Computed values

Task: estimate the PBEsol on HSE06 geometries result for a pair made of a substitutional carbon atom and a substitutional gold atom in c-Si (charge 0, spin 1/2, about Cs symmetry, nucleus: Si with 4 Si at 2.36 Å, 3.87 Å from the atom with the most spin) (remark: the isotropic part lacks core polarization).
Answer: A_iso(²⁹Si) -11.8 MHz and ²⁹Si anisotropic HFCC A_aniso (A∥ = A_iso + 2A_aniso) -3.14 MHz

Task: estimate the HSE result for Ge on Si's site next to interstitial H in α-quartz SiO2 (P3221) (charge 0, spin 1/2, about C1 symmetry, nucleus: Si with 4 O at 1.60 to 1.61 Å, 3.21 Å from the atom with the most spin) (remark: this charge is never the stable one; the isotropic part lacks core polarization).
Answer: A_iso(²⁹Si) -14.6 MHz and ²⁹Si anisotropic HFCC A_aniso (A∥ = A_iso + 2A_aniso) -1.66 MHz

Task: estimate the HSE result for iron at an interstitial site in 4H-SiC (4H polytype, charge -1, spin 1/2, about C1 symmetry, nucleus: Si with 4 C at 1.88 to 2.03 Å and 1 Fe at 2.19 Å, 2.19 Å from the atom with the most spin) (remark: the isotropic part lacks core polarization).
Answer: A_iso(²⁹Si) 12.1 MHz and ²⁹Si anisotropic HFCC A_aniso (A∥ = A_iso + 2A_aniso) -4.29 MHz

Q: What does HSE give for manganese on the silicon site in β-Si3N4 (charge 0, spin 3/2, about Cs symmetry, nucleus: Si with 4 N at 1.72 to 1.74 Å, 3.07 Å from the atom with the most spin) (remark: the isotropic part lacks core polarization)?
A: The A_iso(²⁹Si) is -2.61 MHz and the ²⁹Si anisotropic HFCC A_aniso (A∥ = A_iso + 2A_aniso) is -0.61 MHz.